First-principles data

| Formula | Symmetry | Method | Calculated band gap [eV] |
|---|---|---|---|
| Al₄CO₄ | #36 | HSE06 | 5.21 |
| intermetallic Ca₃Al | #221 | HSE06 | 0.00 |